First-principles data

Au₄GaSnSb₂ (No. 139), neutral antimony vacancy, 32-atom cell, from the pure elements / r²SCAN (remark: doubtful) / formation energy: 1.0 eV
Ba3Ti2PbO9 (Amm2), neutral Pb interstitial, 30-atom cell / r2SCAN+rVV10 (remark: doubtful: the moment doesn't fit the electron count, so bands are partly filled on this k-mesh) / net spin moment of the cell: 0.889 μB / largest spin moment on one atom: 0.132 μB